According to HISS, Hg4FeHf [F-43m] has a net magnetic moment μ of 0.32 μB/atom.

At the r²SCAN level, Mn2C [I4/mcm] shows a net magnetic moment μ of 1.71 μB/atom.

According to r2SCAN+D3(BJ), VHf2S2Se4 [Cm] (on the lattice of Hf2TaS2Se4) has a net magnetic moment μ of 0.13 μB/atom.

At the PBEsol+U level, MnCsBr3 [P63/mmc] (+1% biaxial strain in the (0001) plane) (remark: not the ground state) shows a net magnetic moment μ of 1.00 μB/atom.

According to r²SCAN, Pt2CrV [P4/mmm] (remark: doubtful: the run may have ended in a false, metastable or unconverged electronic or spin state) has a net magnetic moment μ of 0.83 μB/atom.

According to AM05, orthorhombic MnCoSi [Pnma] (+1% biaxial strain in the (001) plane) has a net magnetic moment μ of 1.11 μB/atom.

According to PBEsol+SOC, FePt6Ni [P4/mmm] (+1% biaxial strain in the (001) plane) has a net magnetic moment μ of 0.58 μB/atom.

According to TASK, Ga2MnBa2O6 [R-3m] (at 5 GPa) has a net magnetic moment μ of 0.27 μB/atom.